Simulation summary

[hybrid DFT (HSE06)] Hf2IrPd [Fm-3m]: N(E) within ~0.2 eV of EF = 0.594 states/eV per atom
[DFT (r2SCAN)] BIn3P4 [R3m], lattice parameters set to Ga3BP4 values: N(E) within ~0.2 eV of EF = 0.024 states/eV per atom
[DFT-PBEsol] CsNa2P2Rb3 [P3m1] (remark: doubtful): hole effective mass (harmonic mean over directions) = 2.438 m_e
[PET-MAD-S 1.6 (machine-learned potential)] Pb2CdS2Se [P3m1]: bulk elastic modulus = 60 GPa
[hybrid DFT (HSE06)] Cd2RuSc2 [I4/mmm]: N(E) within ~0.2 eV of EF = 0.318 states/eV per atom
[hybrid DFT (HSE06)] AgAlMgNi [F-43m]: minimum optical phonon frequency ω_min at the Γ point (imaginary modes negative) = 107.7 cm^-1
[SevenNet-l3i5 (machine-learned potential)] As7P5Ru3 [P1]: Voigt–Reuss–Hill shear modulus = 41.03 GPa, aggregate Young's modulus Y (VRH) = 110.7 GPa, largest normal-mode wavenumber at the simulation cell's Brillouin-zone center = 363.1 cm^-1, energy of mixing ΔE_mix (reference states: RuP4 and RuAs4, both in space group P-1) = 37.11 meV per atom, Poisson's ratio (Hill) = 0.349, longitudinal wave speed cL in a polycrystal = 5.390 km s⁻¹
[DFT (r2SCAN)] SrZn2Al2 [I4/mmm]: mass density = 4.446 g/cm³, mean nearest-neighbour (NN) spacing = 2.727 Å, lattice constant a = 4.229 Å, c lattice constant = 11.37 Å, mean distance d_avg of the 16 nearest atoms from the Sr site = 3.398 Å